* Ca1 Pt1 Zn1 (#62), (1 1 2) surface plane: r2SCAN E<sub>surf</sub> 1.01 J m⁻²
* Hf3 N1 Zr6 (#36), (1 1 1) surface plane: r2SCAN E<sub>surf</sub> 2.08 J m⁻²
* diholmium tritelluride (#70), (1 0 2) surface plane: r2SCAN+rVV10 E<sub>surf</sub> 0.63 J m⁻²
* Au1 Zr2 (#139), (1 0 3) surface plane: r2SCAN (remark: perhaps lowered by a distortion) E<sub>surf</sub> 1.56 J m⁻²
* N6 Nb1 Sc5 (#12), (1 0 -1) surface plane: r2SCAN E<sub>surf</sub> 1.43 J m⁻²
* Ce1 In5 Rh1 (#123), (1 0 0) surface plane: r2SCAN E<sub>surf</sub> 0.99 J m⁻²
* As8 Ge16 P24 Pb1 Zn15 (#1), (1 0 0) surface plane: r2SCAN (remark: may be polar) E<sub>surf</sub> 0.89 J m⁻²
* calcium dichloride (#61), (1 0 0) surface plane: r2SCAN E<sub>surf</sub> 0.31 J m⁻²
* B3 calcium monosulfide, (2 1 1) surface plane: r2SCAN E<sub>surf</sub> 0.70 J m⁻²
* As2 Mg1 (#98), (1 0 1) surface plane: r2SCAN E<sub>surf</sub> 0.74 J m⁻²
* aluminium monosulfide (#160), (0001) surface plane: r2SCAN E<sub>surf</sub> 0.03 J m⁻²
* K4 Se4 Sn1 (#62), (1 0 0) surface plane: r2SCAN+rVV10 E<sub>surf</sub> 0.28 J m⁻²